Relaxed structures from a DFT study of Be on Si's site at the C core of the basal 30° Shockley partial in SiC (P63mc)

They can include metastable forms and reference structures, such as a clean host or a free molecule. Learned potentials proposed many of the starting structures, and made any amorphous part.

The defect in the dipole's cell (BeC448Si447), relaxed in r2SCAN:
896
Lattice="19.1785 -20.1684 -0.681 18.2296 20.1684 0.7312 0 0 12.3107" pbc="T T T"
C 20.712 -0.311 0.018
Be 12.003 0.312 0.046
Si 17.131 0.309 0.035
Si 20.815 -2.2 0.138
C 15.391 -0.334 0.09
C 17.27 -17.957 0.188
Si 20.837 -17.332 0.193
C 20.887 -15.442 0.247
C 20.898 -5.353 0.245
Si 19.103 -4.728 0.232
C 19.054 -2.834 0.162
C 24.44 -2.796 0.192
Si 15.484 -2.216 0.196
Si 26.218 -2.156 0.214
C 15.553 -15.435 0.283
Si 19.115 -14.808 0.258
C 19.141 -12.913 0.29
C 24.5 -12.925 0.313
Si 15.587 -12.286 0.324
Si 20.926 -12.289 0.291
C 15.593 -10.405 0.326
C 20.932 -10.398 0.303
Si 17.37 -9.77 0.303
Si 22.714 -9.763 0.324
C 17.363 -7.88 0.286
C 22.707 -7.86 0.318
Si 15.582 -7.257 0.301
Si 20.918 -7.244 0.285
C 15.563 -5.377 0.274
Si 13.781 -4.746 0.314
Si 24.473 -4.699 0.281
C 13.742 -2.863 0.281
Si 10.288 -2.305 0.337
C 13.806 -12.904 0.364
C 10.257 -10.391 0.429
C 26.287 -10.402 0.384
Si 12.038 -9.772 0.377
Si 28.072 -9.772 0.45
C 12.034 -7.894 0.358
Si 10.256 -7.282 0.419
Si 26.285 -7.217 0.392
C 10.254 -5.414 0.423
C 26.281 -5.301 0.359
C 28.067 -7.856 0.475
Si 8.489 -4.777 0.497
Si 29.895 -4.706 0.538
C 8.5 -2.896 0.535
C 31.672 -5.35 0.593
C 29.935 -2.8 0.595
Si 5.004 -2.219 0.65
Si 8.679 0.282 0.591
C 3.222 -2.844 0.664
Si 31.753 -2.197 0.683
C 5.074 -0.325 0.749
C 31.87 -0.298 0.827
Si 3.328 0.314 0.776
Si 35.423 0.321 0.833
Si 30.147 0.358 0.892
C 3.425 2.204 0.871
Si 7.055 2.793 0.937
C 8.845 2.131 0.988
C 30.207 2.245 1.02
Si 33.745 2.848 0.957
C 7.088 4.69 0.994
Si 5.305 5.339 0.963
Si 7.112 7.859 1.039
Si 28.492 2.97 1.145
Si 10.7 5.289 1.117
Si 32.021 5.378 1.067
C 10.689 7.212 1.123
C 28.487 4.818 1.165
Si 26.707 5.424 1.245
C 26.708 7.296 1.234
Si 12.472 7.847 1.204
Si 28.487 7.908 1.174
C 12.464 9.753 1.214
Si 24.926 10.402 1.229
C 24.93 12.282 1.224
Si 12.473 12.919 1.245
C 24.994 2.259 1.324
Si 12.491 2.74 1.318
C 12.494 4.673 1.256
C 23.181 4.755 1.326
Si 16.07 5.343 1.326
Si 21.398 5.375 1.345
C 16.051 7.244 1.283
C 21.383 7.265 1.311
Si 17.824 7.873 1.304
Si 23.151 7.899 1.286
C 17.818 9.764 1.292
C 23.15 9.777 1.267
Si 14.248 10.386 1.26
Si 19.595 10.399 1.293
C 14.253 12.291 1.28
C 19.604 12.292 1.299
Si 17.828 12.914 1.307
Si 23.16 12.911 1.27
C 17.853 14.805 1.337
C 23.176 14.793 1.301
Si 16.083 15.436 1.335
Si 21.413 15.432 1.336
C 14.328 2.18 1.419
C 19.704 2.215 1.432
Si 17.908 2.833 1.428
Si 23.211 2.871 1.378
C 17.863 4.724 1.359
C 16.132 17.334 1.396
Si 17.925 17.963 1.414
C 23.352 -0.297 1.539
Si 19.8 0.32 1.54
Si 25.068 0.37 1.459
C 18.002 19.859 1.492
C 18.058 -0.323 1.578
Si 14.401 0.281 1.589
C 19.931 -17.959 1.717
Si 18.17 -17.328 1.736
C 16.394 -2.848 1.736
C 21.733 -2.822 1.7
Si 18.145 -2.209 1.689
Si 23.5 -2.185 1.696
C 12.644 -0.373 1.704
C 18.215 -15.439 1.791
Si 16.449 -14.803 1.822
Si 21.794 -14.815 1.796
C 21.818 -12.916 1.828
Si 18.253 -12.289 1.834
C 18.26 -10.402 1.84
Si 20.039 -9.767 1.839
C 14.696 -7.882 1.849
C 20.031 -7.872 1.826
Si 18.247 -7.251 1.818
C 18.226 -5.365 1.783
C 23.583 -5.334 1.821
Si 16.439 -4.737 1.795
Si 21.78 -4.719 1.778
C 27.201 -2.73 1.825
Si 12.832 -2.209 1.814
C 16.471 -12.913 1.854
Si 12.925 -12.273 1.914
Si 23.607 -12.294 1.85
C 12.928 -10.399 1.907
C 23.609 -10.396 1.869
Si 14.703 -9.769 1.868
Si 25.394 -9.762 1.914
C 25.388 -7.848 1.92
Si 12.915 -7.262 1.885
Si 23.597 -7.233 1.862
C 12.897 -5.382 1.87
Si 11.118 -4.753 1.946
Si 27.189 -4.668 1.906
Si 9.365 -9.771 1.976
C 9.363 -7.899 1.964
Si 7.592 -7.272 2.022
Si 28.966 -7.23 2.032
C 7.602 -5.397 2.045
C 28.975 -5.318 2.048
C 11.071 -2.837 1.957
Si 5.844 -4.746 2.105
Si 7.677 -2.251 2.115
Si 29.037 -2.177 2.13
Si 32.582 -4.725 2.155
C 5.882 -2.853 2.162
C 32.63 -2.824 2.22
Si 2.351 -2.208 2.214
C 7.836 -0.36 2.191
Si 34.433 -2.203 2.261
C 2.419 -0.313 2.292
Si 0.669 0.319 2.313
Si 6.033 0.291 2.276
C 29.228 -0.287 2.409
C 34.516 -0.306 2.359
Si 32.763 0.332 2.392
C 6.125 2.178 2.443
Si 4.347 2.82 2.428
Si 27.609 0.55 2.49
C 32.845 2.219 2.49
C 4.394 4.714 2.486
Si 9.789 2.723 2.618
Si 31.1 2.868 2.562
C 9.791 4.646 2.624
C 31.125 4.751 2.612
Si 8.004 5.308 2.557
C 8.007 7.223 2.584
C 27.607 2.359 2.701
Si 29.372 5.421 2.694
C 29.376 7.293 2.703
Si 9.794 7.845 2.651
C 9.787 9.755 2.678
Si 11.57 10.388 2.744
Si 25.833 2.929 2.835
C 25.825 4.793 2.803
Si 13.388 5.316 2.791
Si 24.048 5.402 2.849
C 13.374 7.227 2.758
C 24.043 7.283 2.823
Si 15.151 7.86 2.809
Si 20.49 7.885 2.847
Si 25.816 7.907 2.779
C 15.143 9.758 2.805
C 20.486 9.771 2.83
C 25.815 9.778 2.76
Si 16.924 10.392 2.828
Si 22.261 10.404 2.81
C 11.57 12.3 2.77
C 16.932 12.291 2.841
C 22.268 12.291 2.812
Si 15.153 12.913 2.828
Si 20.496 12.915 2.839
C 11.602 2.13 2.897
C 22.354 2.231 2.937
Si 15.224 2.812 2.941
C 15.188 4.708 2.866
C 20.526 4.736 2.896
Si 18.739 5.359 2.891
C 18.72 7.254 2.85
C 15.178 14.808 2.859
C 20.518 14.802 2.869
Si 18.751 15.435 2.886
C 18.796 17.33 2.943
C 26.047 -0.254 3.021
C 17.033 2.204 2.976
Si 20.568 2.848 2.957
C 15.399 -0.337 3.13
C 20.701 -0.312 3.098
Si 17.137 0.307 3.088
Si 22.44 0.337 3.056
C 19.051 -2.834 3.242
Si 20.811 -2.2 3.218
C 17.269 -17.957 3.264
Si 20.839 -17.333 3.268
C 20.888 -15.442 3.324
Si 19.116 -14.808 3.335
C 15.565 -5.379 3.349
C 20.897 -5.354 3.324
Si 19.102 -4.728 3.311
C 13.745 -2.877 3.341
C 24.447 -2.789 3.269
Si 15.486 -2.221 3.261
Si 26.231 -2.139 3.296
Si 11.804 0.24 3.27
C 15.552 -15.434 3.36
C 13.806 -12.904 3.441
C 19.141 -12.914 3.367
C 24.499 -12.923 3.391
Si 15.587 -12.286 3.4
Si 20.926 -12.29 3.368
C 15.593 -10.404 3.4
C 20.932 -10.398 3.38
Si 17.37 -9.771 3.38
Si 22.714 -9.764 3.402
C 12.034 -7.894 3.436
C 17.363 -7.88 3.362
C 22.706 -7.862 3.396
Si 15.583 -7.259 3.378
Si 20.917 -7.245 3.364
C 26.282 -5.302 3.437
Si 13.784 -4.756 3.388
Si 24.476 -4.696 3.359
C 10.257 -10.39 3.506
C 26.288 -10.403 3.462
Si 12.038 -9.772 3.453
Si 28.072 -9.772 3.527
Si 10.255 -7.283 3.488
Si 26.285 -7.217 3.469
C 10.25 -5.417 3.494
C 28.067 -7.855 3.552
Si 8.48 -4.787 3.585
Si 29.893 -4.703 3.62
C 8.476 -2.916 3.647
Si 10.235 -2.314 3.599
C 31.671 -5.348 3.671
C 3.223 -2.843 3.735
C 29.929 -2.796 3.682
Si 5.005 -2.219 3.718
Si 31.746 -2.191 3.765
C 5.085 -0.325 3.79
Si 3.333 0.313 3.832
Si 8.603 0.264 3.842
C 31.844 -0.293 3.915
Si 35.424 0.322 3.909
C 3.428 2.203 3.946
Si 30.098 0.365 3.998
Si 7.04 2.802 4.021
Si 33.743 2.848 4.034
Si 5.302 5.342 4.041
C 8.812 2.14 4.085
C 30.2 2.245 4.101
C 7.082 4.696 4.074
Si 32.021 5.378 4.145
Si 7.113 7.858 4.117
C 10.222 -0.509 4.162
Si 28.476 2.936 4.236
C 28.482 4.802 4.243
Si 10.701 5.292 4.193
C 10.69 7.211 4.199
C 12.502 4.685 4.328
Si 26.708 5.421 4.323
C 26.709 7.295 4.312
Si 12.473 7.846 4.281
Si 28.486 7.91 4.251
C 12.465 9.752 4.292
C 23.15 9.778 4.344
Si 14.248 10.386 4.338
Si 24.926 10.403 4.306
C 24.931 12.283 4.3
Si 12.472 12.92 4.323
Si 23.16 12.912 4.345
C 24.993 2.262 4.399
Si 12.53 2.787 4.417
C 17.862 4.723 4.437
C 23.18 4.755 4.403
Si 16.069 5.342 4.403
Si 21.398 5.375 4.423
C 16.051 7.242 4.36
C 21.383 7.266 4.388
Si 17.824 7.873 4.382
Si 23.151 7.9 4.364
C 17.817 9.764 4.37
Si 19.595 10.398 4.37
C 14.253 12.291 4.357
C 19.604 12.292 4.377
Si 17.828 12.914 4.385
C 17.853 14.805 4.415
C 23.177 14.794 4.373
Si 16.083 15.436 4.413
Si 21.413 15.433 4.411
Si 25.094 0.373 4.525
C 14.354 2.188 4.494
C 19.702 2.215 4.511
Si 17.906 2.832 4.506
Si 23.214 2.87 4.454
C 16.132 17.333 4.472
Si 17.925 17.963 4.491
C 23.359 -0.29 4.598
Si 19.791 0.319 4.619
C 18.001 19.859 4.57
C 18.041 -0.321 4.658
Si 14.531 0.292 4.661
C 19.933 -17.96 4.794
Si 18.17 -17.329 4.813
C 16.385 -2.844 4.815
C 21.734 -2.821 4.775
Si 18.139 -2.209 4.768
Si 23.5 -2.178 4.77
C 12.844 -0.368 4.761
C 18.215 -15.44 4.868
Si 16.449 -14.804 4.899
Si 21.791 -14.811 4.874
C 16.47 -12.912 4.932
C 21.817 -12.913 4.906
Si 18.253 -12.289 4.912
Si 23.607 -12.295 4.928
C 18.259 -10.402 4.918
C 23.61 -10.396 4.947
Si 14.708 -9.775 4.945
Si 20.039 -9.768 4.917
C 14.706 -7.895 4.926
C 20.03 -7.872 4.904
Si 18.245 -7.251 4.896
Si 23.597 -7.233 4.939
C 12.929 -5.422 4.949
C 18.223 -5.365 4.861
C 23.583 -5.335 4.897
Si 16.434 -4.736 4.874
Si 21.781 -4.718 4.855
C 27.195 -2.733 4.903
Si 12.878 -2.258 4.885
Si 12.925 -12.272 4.991
C 12.929 -10.398 4.985
Si 25.394 -9.763 4.991
C 9.366 -7.891 5.043
C 25.388 -7.848 4.998
Si 12.931 -7.284 4.964
Si 11.157 -4.835 5.021
Si 27.188 -4.665 4.984
C 11.169 -3.009 5.024
Si 9.366 -9.768 5.055
Si 7.59 -7.274 5.102
Si 28.966 -7.229 5.109
C 7.592 -5.404 5.126
C 28.974 -5.32 5.126
Si 5.832 -4.753 5.184
Si 32.584 -4.725 5.232
C 5.845 -2.868 5.243
Si 7.607 -2.248 5.199
Si 29.019 -2.152 5.217
C 32.634 -2.826 5.295
Si 2.358 -2.208 5.291
Si 34.434 -2.202 5.336
C 7.615 -0.356 5.294
C 2.438 -0.313 5.367
C 34.521 -0.306 5.431
Si 0.677 0.318 5.389
Si 5.932 0.305 5.367
C 29.154 -0.26 5.499
Si 32.771 0.333 5.462
C 6.1 2.19 5.523
Si 4.336 2.832 5.508
C 32.846 2.221 5.566
Si 31.099 2.869 5.637
C 4.388 4.721 5.564
Si 8.005 5.308 5.635
Si 9.803 2.737 5.686
C 9.796 4.653 5.701
C 31.125 4.752 5.688
C 8.008 7.223 5.662
Si 9.794 7.845 5.729
C 27.588 2.372 5.779
Si 29.372 5.424 5.764
C 13.373 7.227 5.837
C 29.376 7.296 5.778
C 9.787 9.755 5.756
C 25.816 9.78 5.837
Si 11.57 10.389 5.821
C 11.569 12.3 5.847
C 10.244 -0.515 5.9
Si 25.832 2.934 5.907
C 15.188 4.71 5.948
C 25.82 4.799 5.881
Si 13.389 5.319 5.878
Si 24.046 5.404 5.927
C 18.721 7.254 5.928
C 24.041 7.285 5.901
Si 15.152 7.86 5.887
Si 20.491 7.885 5.925
Si 25.816 7.908 5.856
C 15.143 9.758 5.883
C 20.486 9.771 5.908
Si 16.924 10.392 5.906
Si 22.262 10.405 5.888
C 16.932 12.29 5.919
C 22.27 12.293 5.889
Si 15.153 12.913 5.906
Si 20.497 12.916 5.916
C 15.178 14.807 5.936
C 20.519 14.803 5.946
C 11.636 2.154 5.955
C 22.359 2.23 6.014
Si 15.227 2.817 6.031
Si 20.571 2.847 6.034
C 20.527 4.736 5.973
Si 18.74 5.359 5.968
Si 18.752 15.436 5.963
C 18.799 17.331 6.02
C 25.948 -0.285 6.062
Si 22.45 0.336 6.125
Si 27.587 0.555 6.138
C 17.034 2.205 6.06
C 15.395 -0.331 6.246
C 20.708 -0.312 6.173
Si 11.871 0.263 6.208
Si 17.141 0.309 6.19
C 17.269 -17.957 6.342
Si 20.837 -17.332 6.348
C 19.053 -2.834 6.318
C 24.432 -2.8 6.346
Si 20.813 -2.2 6.294
C 15.552 -15.435 6.437
C 20.887 -15.442 6.402
Si 19.115 -14.808 6.413
C 19.141 -12.914 6.445
Si 20.926 -12.29 6.446
C 17.363 -7.88 6.442
Si 20.918 -7.244 6.441
C 15.563 -5.377 6.43
C 20.897 -5.353 6.401
Si 19.103 -4.728 6.388
Si 24.471 -4.699 6.437
C 13.742 -2.864 6.438
Si 15.489 -2.218 6.353
Si 26.205 -2.143 6.36
C 13.805 -12.904 6.519
C 24.501 -12.926 6.469
Si 15.586 -12.286 6.48
C 15.593 -10.404 6.481
C 20.932 -10.398 6.458
C 26.288 -10.403 6.539
Si 12.037 -9.772 6.533
Si 17.37 -9.771 6.458
Si 22.714 -9.764 6.479
C 12.034 -7.894 6.514
C 22.706 -7.861 6.474
Si 15.582 -7.258 6.456
Si 26.285 -7.216 6.548
C 26.28 -5.3 6.516
Si 13.781 -4.752 6.471
Si 10.255 -2.315 6.495
C 10.257 -10.392 6.584
Si 28.072 -9.771 6.605
C 28.067 -7.855 6.63
Si 10.255 -7.282 6.575
C 10.251 -5.414 6.58
C 31.673 -5.349 6.748
Si 8.482 -4.782 6.652
Si 29.896 -4.702 6.694
C 8.488 -2.906 6.691
Si 8.672 0.249 6.745
C 3.221 -2.844 6.82
C 29.938 -2.8 6.751
Si 5.002 -2.22 6.805
Si 31.754 -2.193 6.838
C 5.074 -0.326 6.903
Si 3.328 0.313 6.931
C 31.877 -0.297 6.982
Si 35.422 0.321 6.986
C 3.425 2.203 7.026
Si 30.145 0.348 7.054
C 8.846 2.116 7.142
Si 7.054 2.787 7.092
Si 33.743 2.847 7.111
C 7.089 4.686 7.15
Si 5.305 5.337 7.118
C 30.201 2.244 7.175
Si 32.02 5.378 7.222
Si 7.113 7.858 7.195
Si 28.482 2.976 7.297
C 28.489 4.827 7.319
Si 10.698 5.293 7.277
C 10.69 7.212 7.278
Si 28.487 7.908 7.329
C 12.496 4.682 7.413
Si 26.708 5.425 7.399
C 16.052 7.245 7.438
C 26.708 7.298 7.389
Si 12.473 7.849 7.36
Si 23.151 7.899 7.442
C 12.464 9.754 7.369
C 17.818 9.765 7.447
C 23.15 9.777 7.422
Si 14.248 10.387 7.415
Si 19.596 10.399 7.448
Si 24.926 10.402 7.385
C 14.253 12.291 7.435
C 24.93 12.281 7.38
Si 12.473 12.92 7.401
Si 23.16 12.911 7.426
C 24.999 2.253 7.478
Si 12.518 2.779 7.514
Si 23.219 2.868 7.533
C 17.864 4.725 7.515
C 23.181 4.753 7.481
Si 16.072 5.345 7.483
Si 21.399 5.373 7.501
C 21.383 7.265 7.466
Si 17.825 7.874 7.46
C 19.604 12.293 7.455
Si 17.828 12.914 7.462
C 17.853 14.805 7.492
C 23.176 14.793 7.456
Si 16.083 15.437 7.49
Si 21.413 15.432 7.491
C 16.131 17.334 7.549
Si 25.07 0.356 7.606
C 14.338 2.188 7.578
C 19.706 2.216 7.588
Si 17.911 2.835 7.586
Si 17.925 17.963 7.568
C 18.001 19.859 7.646
C 18.063 -0.321 7.735
C 23.345 -0.297 7.693
Si 19.804 0.321 7.697
Si 18.147 -2.209 7.846
Si 14.445 0.294 7.762
C 19.93 -17.959 7.872
Si 18.169 -17.328 7.89
C 18.215 -15.44 7.946
C 18.226 -5.365 7.939
Si 21.78 -4.719 7.934
C 16.396 -2.847 7.891
C 21.731 -2.823 7.855
Si 23.498 -2.184 7.85
C 12.655 -0.347 7.857
Si 16.449 -14.804 7.977
Si 21.794 -14.815 7.951
C 16.471 -12.913 8.009
C 21.818 -12.916 7.983
Si 18.253 -12.289 7.989
Si 23.607 -12.295 8.005
C 18.26 -10.402 7.995
C 23.61 -10.396 8.024
Si 14.703 -9.769 8.023
Si 20.039 -9.767 7.994
C 14.695 -7.882 8.004
C 20.031 -7.872 7.982
Si 12.914 -7.263 8.041
Si 18.247 -7.251 7.974
Si 23.597 -7.232 8.018
C 12.895 -5.381 8.026
C 23.582 -5.334 7.977
Si 16.439 -4.737 7.952
C 27.206 -2.72 7.975
Si 12.832 -2.226 7.973
Si 12.925 -12.272 8.069
C 12.928 -10.399 8.063
Si 9.365 -9.772 8.132
Si 25.394 -9.762 8.069
C 9.363 -7.899 8.12
C 25.388 -7.848 8.075
Si 11.117 -4.753 8.102
Si 27.191 -4.659 8.06
C 11.069 -2.831 8.109
Si 7.591 -7.273 8.179
Si 28.966 -7.228 8.187
C 7.6 -5.399 8.202
C 28.976 -5.318 8.202
Si 5.842 -4.747 8.261
Si 32.583 -4.725 8.31
C 5.878 -2.855 8.319
Si 7.671 -2.256 8.273
Si 29.051 -2.164 8.291
C 7.829 -0.366 8.349
C 32.632 -2.825 8.375
Si 2.351 -2.208 8.369
Si 34.434 -2.203 8.416
C 2.42 -0.313 8.447
Si 6.031 0.289 8.432
C 34.521 -0.306 8.514
Si 0.669 0.319 8.468
Si 32.769 0.33 8.546
Si 27.637 0.551 8.511
C 29.274 -0.293 8.597
C 6.125 2.176 8.598
C 32.846 2.219 8.645
Si 4.347 2.82 8.583
C 4.394 4.714 8.641
Si 31.099 2.866 8.713
Si 8.003 5.307 8.714
C 8.007 7.223 8.739
Si 9.786 2.723 8.777
C 9.79 4.647 8.779
C 31.125 4.751 8.767
Si 29.372 5.422 8.848
Si 9.794 7.847 8.807
C 9.787 9.756 8.833
C 27.621 2.369 8.863
C 13.375 7.232 8.913
C 29.376 7.295 8.86
Si 25.816 7.907 8.935
C 25.816 9.778 8.916
Si 11.57 10.389 8.899
C 11.57 12.301 8.925
Si 25.851 2.924 8.984
C 15.189 4.712 9.022
C 25.827 4.792 8.957
Si 13.391 5.325 8.956
Si 18.74 5.359 9.047
Si 24.051 5.4 9.003
C 18.721 7.254 9.006
C 24.043 7.282 8.978
Si 15.152 7.862 8.965
Si 20.491 7.885 9.003
C 15.144 9.759 8.961
C 20.486 9.771 8.986
Si 16.925 10.392 8.984
Si 22.261 10.404 8.966
C 16.932 12.291 8.996
C 22.268 12.291 8.967
Si 15.153 12.913 8.984
Si 20.496 12.915 8.994
C 15.179 14.808 9.014
C 20.518 14.802 9.025
Si 18.751 15.435 9.041
C 11.601 2.132 9.051
C 17.036 2.206 9.133
C 22.359 2.23 9.093
Si 15.227 2.818 9.112
Si 20.571 2.847 9.113
C 20.527 4.736 9.052
C 18.795 17.33 9.098
C 26.063 -0.246 9.166
Si 17.143 0.309 9.249
Si 22.448 0.337 9.212
C 15.406 -0.333 9.29
C 20.706 -0.311 9.259
C 17.27 -17.957 9.42
Si 20.839 -17.333 9.424
C 19.053 -2.833 9.399
C 24.45 -2.787 9.422
Si 15.486 -2.218 9.418
Si 20.813 -2.2 9.374
Si 26.234 -2.125 9.441
C 15.553 -15.435 9.515
C 20.888 -15.442 9.48
Si 19.115 -14.809 9.49
C 19.141 -12.914 9.523
C 24.498 -12.922 9.546
Si 20.926 -12.29 9.523
C 20.932 -10.398 9.536
Si 17.37 -9.771 9.535
C 17.363 -7.88 9.518
Si 15.583 -7.258 9.534
Si 20.917 -7.244 9.519
C 15.564 -5.378 9.505
C 20.897 -5.353 9.48
Si 13.783 -4.75 9.544
Si 19.102 -4.728 9.467
Si 24.478 -4.693 9.513
C 13.744 -2.87 9.495
Si 11.809 0.252 9.498
C 13.806 -12.904 9.597
Si 15.587 -12.286 9.556
C 15.593 -10.404 9.556
C 26.288 -10.402 9.616
Si 12.038 -9.772 9.609
Si 22.714 -9.764 9.557
C 12.034 -7.894 9.591
C 22.706 -7.862 9.552
Si 10.255 -7.283 9.643
Si 26.285 -7.216 9.624
C 26.283 -5.299 9.591
C 10.257 -10.39 9.662
Si 28.072 -9.771 9.682
C 28.067 -7.855 9.707
C 10.251 -5.415 9.65
Si 8.482 -4.786 9.742
C 31.673 -5.351 9.826
Si 29.895 -4.706 9.775
C 8.479 -2.913 9.802
C 29.937 -2.805 9.839
Si 10.24 -2.313 9.759
C 3.222 -2.843 9.892
Si 5.005 -2.22 9.875
Si 31.752 -2.191 9.921
C 5.086 -0.326 9.948
Si 3.333 0.312 9.989
Si 8.598 0.273 9.992
C 31.866 -0.295 10.078
Si 35.425 0.321 10.066
Si 30.122 0.356 10.134
C 3.428 2.202 10.101
C 8.81 2.143 10.24
Si 7.042 2.804 10.177
Si 33.744 2.848 10.188
C 7.08 4.698 10.229
Si 5.302 5.343 10.197
C 10.213 -0.504 10.346
C 30.211 2.24 10.259
Si 32.022 5.378 10.299
Si 7.112 7.859 10.273
Si 28.488 2.936 10.375
C 28.486 4.802 10.403
Si 10.701 5.294 10.353
C 10.689 7.215 10.353
Si 12.473 7.848 10.437
Si 28.487 7.91 10.408
C 12.465 9.753 10.447
C 12.501 4.691 10.479
Si 26.711 5.419 10.476
C 16.051 7.244 10.516
C 21.384 7.265 10.544
C 26.709 7.294 10.467
Si 17.824 7.873 10.538
Si 23.152 7.899 10.519
C 17.818 9.765 10.525
C 23.15 9.777 10.5
Si 14.248 10.386 10.493
Si 19.595 10.398 10.526
Si 24.927 10.403 10.462
C 14.253 12.291 10.513
C 19.604 12.292 10.533
C 24.93 12.283 10.457
Si 12.473 12.919 10.478
Si 17.828 12.914 10.54
Si 23.16 12.911 10.502
C 23.176 14.793 10.53
C 14.349 2.188 10.649
C 25.002 2.265 10.553
Si 12.512 2.783 10.602
Si 23.218 2.87 10.609
C 17.862 4.724 10.593
C 23.182 4.754 10.559
Si 16.069 5.343 10.562
Si 21.4 5.374 10.578
C 17.853 14.805 10.571
Si 16.083 15.436 10.568
Si 21.413 15.432 10.567
C 16.132 17.333 10.628
Si 17.925 17.963 10.647
Si 25.116 0.382 10.664
C 19.703 2.215 10.667
Si 17.906 2.832 10.664
C 18.002 19.859 10.726
C 18.042 -0.32 10.816
C 23.38 -0.289 10.763
Si 14.503 0.285 10.825
Si 19.792 0.32 10.777
C 19.934 -17.96 10.95
C 21.739 -2.819 10.931
Si 18.139 -2.208 10.924
Si 23.507 -2.179 10.924
C 12.836 -0.37 10.914
Si 18.171 -17.329 10.968
C 18.216 -15.44 11.024
Si 21.791 -14.811 11.029
C 18.223 -5.364 11.017
Si 16.434 -4.734 11.029
Si 21.783 -4.717 11.01
C 16.384 -2.844 10.97
Si 12.876 -2.217 11.047
Si 16.449 -14.804 11.055
C 16.47 -12.912 11.087
C 21.817 -12.913 11.061
Si 12.925 -12.272 11.146
Si 18.253 -12.289 11.067
Si 23.607 -12.294 11.084
C 12.929 -10.398 11.14
C 18.26 -10.402 11.073
C 23.61 -10.395 11.103
Si 14.708 -9.775 11.101
Si 20.039 -9.767 11.072
Si 25.394 -9.762 11.146
C 14.707 -7.895 11.082
C 20.03 -7.872 11.059
Si 12.932 -7.282 11.119
Si 18.245 -7.251 11.051
Si 23.598 -7.232 11.094
C 12.931 -5.421 11.103
C 23.584 -5.333 11.052
Si 27.188 -4.666 11.137
C 27.198 -2.731 11.058
Si 9.366 -9.768 11.21
C 9.366 -7.891 11.198
C 25.389 -7.847 11.153
Si 11.161 -4.832 11.176
C 11.179 -3.009 11.177
Si 7.591 -7.273 11.258
Si 28.966 -7.231 11.265
C 7.594 -5.402 11.283
C 28.974 -5.322 11.281
Si 5.833 -4.753 11.34
Si 32.584 -4.727 11.387
C 5.849 -2.868 11.399
Si 2.358 -2.208 11.447
Si 7.612 -2.247 11.356
Si 29.024 -2.166 11.364
C 32.635 -2.828 11.453
Si 34.436 -2.203 11.493
C 7.619 -0.355 11.451
C 2.438 -0.313 11.524
Si 0.678 0.318 11.546
Si 5.932 0.308 11.528
C 29.169 -0.268 11.642
C 34.526 -0.307 11.591
Si 32.778 0.332 11.618
C 6.101 2.192 11.679
C 32.85 2.22 11.724
Si 4.336 2.833 11.663
C 4.387 4.722 11.719
Si 9.831 2.735 11.845
Si 31.106 2.87 11.789
C 31.127 4.752 11.845
Si 8.006 5.311 11.79
C 8.005 7.226 11.817
C 27.596 2.36 11.939
C 9.789 4.661 11.855
Si 29.374 5.423 11.92
C 29.377 7.294 11.935
Si 9.793 7.845 11.885
C 9.787 9.756 11.911
C 10.183 -0.529 11.972
C 25.824 4.795 12.037
Si 13.385 5.315 12.035
C 13.373 7.227 11.993
Si 15.15 7.86 12.043
Si 25.817 7.908 12.011
C 15.143 9.757 12.038
C 25.817 9.779 11.993
Si 11.57 10.388 11.977
Si 22.262 10.404 12.043
C 11.57 12.3 12.003
C 22.269 12.293 12.045
C 11.609 2.154 12.094
Si 25.829 2.934 12.065
C 15.186 4.709 12.103
C 20.527 4.736 12.129
Si 18.74 5.359 12.124
Si 24.047 5.403 12.081
C 18.721 7.254 12.083
C 24.043 7.284 12.056
Si 20.491 7.885 12.08
C 20.486 9.771 12.063
Si 16.924 10.391 12.061
C 16.932 12.29 12.074
Si 15.154 12.912 12.061
Si 20.497 12.916 12.072
C 15.179 14.807 12.092
C 20.519 14.803 12.102
Si 18.752 15.436 12.119
Si 27.615 0.551 12.156
C 17.031 2.204 12.215
C 22.36 2.231 12.168
Si 15.219 2.811 12.186
Si 20.571 2.847 12.189
C 18.799 17.331 12.176
C 25.991 -0.277 12.255
Si 22.455 0.338 12.281
